First-principles data

Task: estimate the r2SCAN+rVV10 result for the trigonal MgO$_{2}$H$_{2}$(0001)/cubic Li$_{2}$Te(111) interface, fit 2.
Answer: W$_{sep}$ 0.555 J/m2, shortest interatomic distance across the interface 2.00 angstrom and interface dipole Δ -2.53 eV

Task: estimate the r2SCAN+rVV10 result for the tetragonal Co$_{2}$B(110)/tetragonal TaMoN(001) interface.
Answer: W$_{sep}$ 2.87 J/m2, shortest interatomic distance across the interface 1.91 angstrom and contact potential V$_{c}$ 1.92 eV

Q: What does r2SCAN+rVV10 give for P63mc ZnS(10-10) [4H polytype] on P-3m1 SnS2(0001)?
A: The W$_{sep}$ is 0.294 J/m2, the shortest interatomic distance across the interface is 2.53 angstrom and the interface dipole Δ is 0.529 eV.

Task: estimate the r2SCAN+rVV10 result for the hexagonal Si$_{3}$N$_{4}$(10$\bar{1}$0)/trigonal SrMg$_{2}$Sb$_{2}$(10$\bar{1}$1) interface.
Answer: W$_{sep}$ 1.81 J/m2, shortest interatomic distance across the interface 2.02 angstrom and interface dipole Δ 1.29 eV

Task: estimate the r2SCAN+rVV10 result for Pna21 BeSiN2(100) on Fm-3m MgO(100).
Answer: W$_{sep}$ 1.47 J/m2, shortest interatomic distance across the interface 1.74 angstrom and interface dipole Δ 2.34 eV

Q: What does r2SCAN+rVV10 give for R-3m Bi3Se4(0001) on Pm-3m PdCu3(100), fit 2?
A: The W$_{sep}$ is 1.62 J/m2, the shortest interatomic distance across the interface is 2.36 angstrom and the contact potential V$_{c}$ is 0.00158 eV.

Task: estimate the r2SCAN+rVV10 result for the bcc Mo(100)/cubic HfN(100) interface, fit 2.
Answer: W$_{sep}$ 3.02 J/m2, shortest interatomic distance across the interface 2.45 angstrom and contact potential V$_{c}$ 1.68 eV

Q: What does r2SCAN+rVV10 give for the hexagonal ZnO(10$\bar{1}$0)/α-CdP$_{2}$(100) interface, fit 3?
A: The W$_{sep}$ is 1.23 J/m2, the shortest interatomic distance across the interface is 2.21 angstrom and the interface dipole Δ is 0.246 eV.

Task: estimate the r2SCAN+rVV10 result for the cubic Ge(110)/half-Heusler HoAuSn(110) interface.
Answer: W$_{sep}$ 1.94 J/m2, shortest interatomic distance across the interface 2.62 angstrom and interface dipole Δ 0.728 eV

Q: What does r2SCAN+rVV10 give for the cubic Co$_{2}$MnSi(110)/orthorhombic La$_{3}$TaO$_{7}$(001) interface (remark: this method failed a lab check: work of separation)?
A: The W$_{sep}$ is 1.38 J/m2.

Task: estimate the r2SCAN+rVV10 result for the orthorhombic Zn$_{2}$SnO$_{4}$(011) [spinel (111)]/chalcopyrite MgGeP$_{2}$(100) interface.
Answer: W$_{sep}$ 2.24 J/m2, shortest interatomic distance across the interface 1.63 angstrom and interface dipole Δ 1.37 eV

Q: What does r2SCAN+rVV10 give for the cubic LaN(100)/trigonal BaMg$_{2}$P$_{2}$(0001) interface?
A: The W$_{sep}$ is 1.29 J/m2, the shortest interatomic distance across the interface is 2.10 angstrom and the interface dipole Δ is -1.01 eV.

Task: estimate the r2SCAN+rVV10 result for Fm-3m Ca(100) on P63/mmc CaIn2P2(10-12), fit 4 (remark: this method failed a lab check: work of separation).
Answer: W$_{sep}$ 2.05 J/m2

Task: estimate the r2SCAN+rVV10 result for Pmn21 Cu2CdSiS4(010) on P63mc ZnS(10-10).
Answer: W$_{sep}$ 0.551 J/m2, shortest interatomic distance across the interface 2.29 angstrom and interface dipole Δ -0.314 eV

Q: What does r2SCAN+rVV10 give for the cubic VN(100)/orthorhombic Hf$_{3}$AlN(021) interface?
A: The W$_{sep}$ is 3.69 J/m2, the shortest interatomic distance across the interface is 1.97 angstrom and the contact potential V$_{c}$ is -0.668 eV.

Task: estimate the r2SCAN+rVV10 result for P63/mmc Hf3Al3C5(0001) on P-3m1 TiSe2(0001).
Answer: W$_{sep}$ 1.74 J/m2, shortest interatomic distance across the interface 2.44 angstrom and contact potential V$_{c}$ -2.73 eV

Q: What does r2SCAN+rVV10 give for the tetragonal InGaAs$_{2}$(100) [zincblende (110)]/orthorhombic LaYO$_{3}$(100) interface, fit 2?
A: The W$_{sep}$ is 1.41 J/m2, the shortest interatomic distance across the interface is 1.88 angstrom and the interface dipole Δ is 1.45 eV.

Q: What does r2SCAN+rVV10 give for the cubic TmMg(100)/cubic TaN(100) interface, fit 2?
A: The W$_{sep}$ is 2.61 J/m2, the shortest interatomic distance across the interface is 2.13 angstrom and the contact potential V$_{c}$ is 0.0161 eV.

Q: What does r2SCAN+rVV10 give for the α-Pt$_{2}$Si(101)/hexagonal Ti$_{5}$Si$_{3}$(10$\bar{1}$0) interface?
A: The W$_{sep}$ is 4.02 J/m2, the shortest interatomic distance across the interface is 2.38 angstrom and the contact potential V$_{c}$ is 1.40 eV.

Q: What does r2SCAN+rVV10 give for In(101) on TiO2(110) (brookite structure) (remark: this method failed a lab check: a work of adhesion's change between two substrates)?
A: The W$_{sep}$ is 0.580 J/m2, the work of adhesion (capped at twice the metal surface energy) is 0.582 J/m2 and the contact angle (CA) is 82.7 deg.

Q: What does r2SCAN+rVV10 give for the fcc Cu(111)/cubic SrSe(100) interface (remark: this method failed a lab check: work of separation)?
A: The W$_{sep}$ is 0.962 J/m2.

Q: What does r2SCAN+rVV10 give for the ε-GaSe(0001)/hexagonal WSe$_{2}$(0001) interface?
A: The W$_{sep}$ is 0.256 J/m2, the shortest interatomic distance across the interface is 3.65 angstrom and the interface dipole Δ is -0.00576 eV.

Q: What does r2SCAN+rVV10 give for the zinc-blende AlSb(110)/monoclinic Bi$_{2}$In$_{4}$S$_{9}$(001) interface?
A: The W$_{sep}$ is 0.783 J/m2, the shortest interatomic distance across the interface is 2.24 angstrom and the interface dipole Δ is -0.313 eV.

Q: What does r2SCAN+rVV10 give for the tetragonal NbP(101)/cubic InP(110) interface (remark: this method failed a lab check: work of separation)?
A: The W$_{sep}$ is 1.70 J/m2.

Task: estimate the r2SCAN+rVV10 result for bilayer MoSe2 (remark: this method failed a lab check: work of separation).
Answer: work of separation W$_{sep}$ 0.353 J/m2

Task: estimate the r2SCAN+rVV10 result for the cubic NiAl(111)/hexagonal ScAl$_{3}$C$_{3}$(0001) interface (remark: this method failed a lab check: work of separation).
Answer: W$_{sep}$ 2.72 J/m2

Q: What does r2SCAN+rVV10 give for the cubic CoSi$_{2}$(111)/cubic ScN(100) interface (remark: this method failed a lab check: work of separation)?
A: The W$_{sep}$ is 1.79 J/m2.

Task: estimate the r2SCAN+rVV10 result for the hexagonal NbN(10$\bar{1}$2)/tetragonal Cu$_{2}$ZnSnSe$_{4}$(001) interface, fit 4 (remark: this method failed a lab check: work of separation).
Answer: W$_{sep}$ 3.16 J/m2

Task: estimate the r2SCAN+rVV10 result for the bcc Mo(100)/cubic TiC(100) interface.
Answer: W$_{sep}$ 5.22 J/m2, shortest interatomic distance across the interface 2.08 angstrom and contact potential V$_{c}$ -0.557 eV

Q: What does r2SCAN+rVV10 give for the zircon-type ZrSiO$_{4}$(100)/monoclinic Gd$_{3}$BiO$_{3}$(001) interface?
A: The W$_{sep}$ is 0.787 J/m2, the shortest interatomic distance across the interface is 2.34 angstrom and the interface dipole Δ is 1.23 eV.

Task: estimate the r2SCAN+rVV10 result for the tetragonal Hf$_{3}$Ge(100)/fcc Cu(100) interface.
Answer: W$_{sep}$ 3.51 J/m2, shortest interatomic distance across the interface 2.48 angstrom and contact potential V$_{c}$ -0.884 eV

Q: What does r2SCAN+rVV10 give for the orthorhombic Y$_{4}$C$_{5}$(010)/cubic CoSi(100) interface?
A: The W$_{sep}$ is 2.57 J/m2, the shortest interatomic distance across the interface is 1.98 angstrom and the contact potential V$_{c}$ is -1.46 eV.